crystal & symmetry & system & functional & remark & result \\
\hline
gas-phase electron-impact dissociative ionization Ta(SiH$_{3}$)Cl$_{4}$ + e⁻ → SiH$_{3}$⁺ + TaCl$_{4}$ + 2e⁻ & - & - & r2SCAN-D4//ωB97X-D3(BJ) & not checked against measurements & minimum energy thermochemically required for the reaction at 0 K 10.17 eV \\
SiO$_{2}$ on 4H-SiC(0001) and (000-1) (model 4) & - & C atom (bonded to 3 Si at 1.79 to 1.80 Å; 2.0 Å from the defect's centre; 5.9 Å into the 4H-SiC from the interface at the C face (000-1) of 4H-SiC) at a Si vacancy (charge -2; spin moment 2 μB; 3.9 Å into the 4H-SiC from the interface at the C face (000-1) of 4H-SiC) in a stack & r2SCAN ΔSCF on HSE06 geometries & atoms' shifts narrowly missed their lab check; one small model of the interface; the mean of any spin-split line & XPS binding-energy shift of C 1s from the same atom's defect-free value -2.55 eV \\
MgO & - & nitrogen diffusing interstitially, path: the lowest for long-range travel, charge +1 & HSE & not checked against measurements & migration energy barrier 2.65 eV; migration volume ΔV$_{m}$ = ∂E$_{m}$/∂P -0.3 Å3 \\
atomic O adsorbed on Ir(211) & - & - & rev-vdW-DF2 & - & minimum bond length from adsorbed-species oxygen to surface iridium 1.92 Å \\
ideal flat Si-terminated RhSi(001) surface in the MnP-type phase, free of adsorbates & - & (Rh) subsurface layer 0.93 Å below the top layer as cut, p(1×1) cell & r²SCAN & - & percentage change in the first interlayer spacing on relaxation -14.9 % \\
amorphous HfF$_{4}$ model & - & reaction Hf* + F* + H(Me2amd)(g) → Hf(Me2amd)* + HF(g) (Me2amd = N,N'-dimethylacetamidinate) at a top Hf atom (originally bonded to 6 F), periodic surface cell, 1.39 nm² in area & ωB97M-V//r2SCAN+rVV10 & not checked against measurements; one site of one small amorphous model & ligand-uptake reaction energy -0.59 eV \\
Pt(111)/amorphous ZrO$_{2}$/Pt(111) stack & - & Zr atom (bonded to 5 O at 2.04 to 2.15 Å and 2 Pt at 2.83 to 3.41 Å; 2.5 Å into the amorphous ZrO2 from the electrode's outer plane) in a stack & r2SCAN ΔSCF & atoms' shifts narrowly missed their lab check; one small model of the interface; the oxide's binding energies are probably too high & E$_{B}$^F(Zr 3d, solid) − E$_{B}$^V(Zr 3d, ZrF$_{4}$ gas) -10.23 eV \\
(10$\bar{1}$4) facet of CoCl$_{2}$ & - & reaction Co(NH3)* + 2 Cl* → Co vacancy + CoCl2(NH3)(g) at a top Co atom (originally bonded to 5 Cl), periodic surface cell, 1.49 nm² in area & rev-vdW-DF2//r2SCAN+rVV10 & not checked against measurements & desorption energy (E$_{des}$) of the etch product 2.01 eV \\
dissociative ionization of gaseous H$_{2}$NO into NH$_{2}$ + O⁺ + 2 e⁻ by electron impact & - & - & r2SCAN-D4//ωB97X-D3(BJ) & not checked against measurements & minimum energy thermochemically required for the reaction at 0 K 17.61 eV \\
4H-SiC & - & palladium atom occupying a silicon lattice site, at the h site of Si, total magnetic moment 0 μ_B for q = +2 and 1 μ_B for q = +1 & HSE & such values missed their lab check & reorganization energy in charge state +2, from the optimized geometry of charge state +1 0.27 eV; Huang–Rhys factor for lattice relaxation after the charge-state change +1 → +2, evaluated in charge state +2 4.5; accepting-mode phonon energy ħΩ for charge state +2, along the +2/+1 configuration coordinate 47 meV; reorganization energy in charge state +1, from the optimized geometry of charge state +2 0.29 eV; Huang–Rhys factor for lattice relaxation after the charge-state change +2 → +1, evaluated in charge state +1 4.7; accepting-mode phonon energy ħΩ for charge state +1, along the +2/+1 configuration coordinate 50 meV \\
copper interstitial in amorphous Sc$_{2}$O$_{3}$ & - & q = +1, E$_{F}$ = E$_{g}$/2 above the VBM, average of the lowest-energy sites of all cells & r²SCAN & not checked against measurements; a learned potential made the glass & solution energy relative to bulk Cu 0.87 eV; formation energy with μ_Cu set to the energy of an isolated Cu atom -3.03 eV \\
stepped Si(001)-(2×1) with nonrebonded SB steps, H-terminated except at the reaction site & - & reaction Si2H6(g) → SiH3* + SiH3* (dissociative adsorption) at two neighbouring atoms of a step's edge (bare Si and bare Si), slab model with a 4.73 nm² lateral cell & transition-state theory on r2SCAN+rVV10 & this method missed its lab check on barriers; a spin crossing wasn't calculated; its electronic state is in doubt & log10 of the surface reaction rate constant in s⁻¹, starting from the adsorbed state, at 800 °C 8.6; log10 of the surface reaction rate constant in s⁻¹, starting from the adsorbed state, at 1000 °C 9.2 \\
the reaction CH2CHCHC* → CHCHCHC* + H* on Si-terminated C54-TiSi2(111) & - & - & r2SCAN+rVV10//rev-vdW-DF2 & not checked against measurements; the surface itself rearranges & reaction energy relative to isolated adsorbed species, without coadsorbate interactions 0.12 eV \\
TiN & No. 225 & molybdenum interstitial defect & r²SCAN & not checked against measurements & solution energy of Mo relative to bulk Mo 10.74 eV \\
non-crystalline In-Zn oxide of metal composition In:Zn = 1:1 & - & O atom (neighbours Zn at 1.93 Å (which has 4 O), Zn at 1.99 Å (4 O), Zn at 2.06 Å (4 O), In at 2.15 Å (6 O); 2.69 Å from the defect) at interstitial H (charge -1; as H on metal; nearest metals Zn at 1.7 Å, Zn at 1.8 Å, In at 2.8 Å, Zn at 2.9 Å and Zn at 3.1 Å) & r2SCAN ΔSCF & not checked against measurements; a learned potential made the glass; usually not the lowest form at this charge; without the cell's charged background, about 0.2 eV higher per unit of positive charge & O 1s core-level shift (CLS) from the mean O binding energy in the pristine film 0.00 eV \\
slab model of the tetragonal HfO$_{2}$ (101) surface (P42/nmc, free-standing, 6 cation layers) & - & indexed with a = 3.6 Å, b = 3.6 Å, c = 5.2 Å, no adsorbates, Nd-doped in the first cation layer, 2 Nd on Hf sites and 1 O vacancy per 45 Å² cell & PBEsol on r2SCAN+rVV10 geometries & not checked against measurements; the doped film is only metastable & solution energy (taking up hexagonal Nd2O3 and giving off monoclinic HfO2) -1.036 eV per Nd; doping-induced shift of the dopant-side vacuum level relative to the far-side vacuum level -0.33 eV \\